DFT results

Crystal & Symmetry & System & Method & Remark & Result \\
\hline
TiNb4MoAlSn & Pmm2 & - & DFT-r2SCAN & - & volume 17.5 Å³ per atom \\
tetragonal B10 Be1 Pa2 & I4/mmm & - & DFT-r2SCAN & - & formation energy -0.49 eV per atom \\
Hf3ZrN4 & Pm-3m & - & DFT-r2SCAN & - & root-mean-square Fermi velocity 10.98 10⁵ m/s; plasma frequency along a 9.06 eV; plasma frequency along b 9.06 eV; plasma frequency along c 9.06 eV \\
orthorhombic B2 O6 V3 & Pnnm & - & r²SCAN+U & - & bulk modulus 148 GPa \\
monoclinic ordered Sr2AgHg0.5Cd1.5V3O12 & C2/c & - & DFT-r2SCAN & - & bulk modulus 94 GPa \\
trigonal Cl1 Cu4 Ge2 H1 I4 & P-3m1 & - & HSE06+D3 & - & computed band gap 1.45 eV \\
rhombohedral Sc1 Zr2 & R-3m & spin-orbit: if heavy & DFT-r2SCAN & - & logarithmic mean energy of the phonons that couple in r2SCAN, with any correction for spin-orbit coupling 13.7 meV; London penetration depth without defects in r2SCAN, with any correction for spin-orbit coupling 78 nm; coherence length without defects in r2SCAN, with any correction for spin-orbit coupling 25 nm; spread of the superconducting gap over the Fermi surface in r2SCAN, with any correction for spin-orbit coupling 59 %; product of λ and the phonons' mean square energy in r2SCAN, with any correction for spin-orbit coupling 226 meV² \\
hexagonal Cu6 Ge2 Zn1 & P-62m & - & r²SCAN, for the best-conducting or the mean polarisation & - & energy of the lowest plasmon for the best-conducting or the mean polarisation 14.64 eV \\
Cs6PdH2 & P-3m1 & - & r²SCAN+rVV10 & the magnetic order is undecided & largest atomic moment 0.02 μB; magnetisation 0.01 T; size of the spin polarisation at Fermi level 5 % \\
tetragonal Be2 Ca1 Ge2 & P4/nmm & (201) facet & DFT-r2SCAN & - & surface energy 0.98 J/m² \\
damiaoite (PtIn2) & - & - & DFT-r2SCAN & - & width of the hyperbolic range of photon energy 0.00 eV; chroma C* 29; lightness L* 83; redness a* 7; yellowness b* 28; least plasma energy over polarisations 7.96 eV \\
cubic In1 Pr4 Te3 & Pm-3m & - & r²SCAN+rVV10 & - & formation energy -1.47 eV per atom \\